Computed values

SCAN+rVV10 run on PtRhNiAl3 in P4mm, tetragonal finished: density of states within about 0.4 eV of the Fermi level = 0.379 states/eV per atom